{"formula": "SbTeSe", "sg": "C2/m", "xc": "WC", "remark": "doubtful: the gap is so narrow that the bands may be inverted", "CBM effective mass [mₑ]": 0.15}
{"formula": "CaTlSCl", "case": "sheet, two layers, turned 180°, Tl over S", "xc": "LAK", "remark": "doubtful", "conduction band minimum below the vacuum level [eV]": 6.3}
{"formula": "ScTiRuCo", "sg": "P4mm", "xc": "AM05", "net spin moment [μB/atom]": 0.0}
{"formula": "Ag2ZnCdInGa", "sg": "Pm", "case": "1 + 1 superlattice", "xc": "DFT-PBEsol", "enthalpy of formation [eV/atom]": 0.0}
{"formula": "Sc2Ti2GaGe", "sg": "P4mm", "case": "superlattice with 1/1 periodicity", "xc": "optPBE-vdW", "net spin moment [μB/atom]": 0.1}
{"formula": "Ag2Au2SnGeO4", "sg": "P-1", "case": "superlattice with 2/2 periodicity", "xc": "SevenNet-l3i5 (machine-learned potential)", "enthalpy of formation [eV/atom]": -0.5}
{"formula": "ScZrN2", "sg": "P4/mmm", "xc": "PET-OMAD-S (machine-learned potential)", "mean atomic volume [Å³ per atom]": 11}
{"formula": "MgZnSe2", "sg": "Cmmm", "case": "superlattice with 1/1 periodicity", "xc": "MACE-MPA-0+D3(BJ) (machine-learned potential)", "max. Γ phonon freq. (computed cell) [cm⁻¹]": 304.6}